DFT results

lithium magnesium telluride Li$_{6}$MgTe$_{4}$ in P4$_{2}$/nmc
functional: r²SCAN+rVV10
electron DOS mass: 0.72 m_0
hole density-of-states effective mass: 2.67 m_0
minimum energy separation to the next conduction band for states near the CBM: 0.00 eV
smallest principal value of the conduction-band effective mass tensor: 0.37 m_0
m*$_{e}$ along the heaviest axis: 0.40 m_0
abs(E$_{c}$↑ − E$_{c}$↓): 0.00 eV

strontium tin fluoride SrSnF$_{6}$ in P-31c
functional: r2SCAN
electron DOS mass: 0.73 m_0
hole density-of-states effective mass: 49.65 m_0
minimum energy separation to the next conduction band for states near the CBM: 0.70 eV
smallest principal value of the conduction-band effective mass tensor: 0.72 m_0
m*$_{e}$ along the heaviest axis: 0.76 m_0
abs(E$_{c}$↑ − E$_{c}$↓): 0.00 eV